DFT results

- orthorhombic FePd14Pt [Amm2]: r²SCAN average Bader volume per Fe atom 10.6 Å3, average Bader volume per Pd atom 15.0 Å3, average Bader volume per Pt atom 17.2 Å3
- tetragonal CaAgAuSi2 [I-4m2]: r²SCAN average Bader volume per Ca atom 13.8 Å3, average Bader volume per Ag atom 19.5 Å3, average Bader volume per Au atom 24.1 Å3, average Bader volume per Si atom 18.5 Å3
- Na2TlPSe4 [P-421c]: r2SCAN+rVV10 average Bader volume per Na atom 9.8 Å3, average Bader volume per Tl atom 29.9 Å3, average Bader volume per P atom 14.8 Å3, average Bader volume per Se atom 34.7 Å3
- NdIr5 [P6/mmm]: r²SCAN average Bader volume per Nd atom 17.6 Å3, average Bader volume per Ir atom 17.5 Å3